Computed values

rev-vdW-DF2 run on *MoO₂Cl₂ → *MoO₂Cl + *Cl on Mo(110) predosed with hydrogen to 5.3 atoms nm⁻², lateral cell area: 1.12 nm² finished: Mo-Cl distance in the transition state (breaking bond) = 3.09 Å, magnitude of the transition state's imaginary frequency (rigid slab) = 123 cm-1, net Bader charge on the adsorbate in the transition state = -2.35 e, zero-point correction to the forward barrier = -0.02 eV
rev-vdW-DF2 run on elementary step *MoCl₂ → *MoCl + *Cl on tetragonal-phase MoSi₂(110) with mixed Mo/Si termination finished: Mo-Cl distance in the transition state (breaking bond) = 3.29 Å, magnitude of the transition state's imaginary frequency (rigid slab) = 47 cm-1, net Bader charge on the adsorbate in the transition state = -0.58 e, zero-point correction to the forward barrier = -0.01 eV
rev-vdW-DF2 run on decomposition of adsorbed Mo(HCl)NCl₂ to adsorbed MoNCl₂ and HCl over the Mo/N-terminated (001) surface of β-Mo₂N finished: Mo-Cl distance in the transition state (breaking bond) = 3.80 Å, magnitude of the transition state's imaginary frequency (rigid slab) = 54 cm-1, net Bader charge on the adsorbate in the transition state = -1.03 e, zero-point correction to the forward barrier = 0.00 eV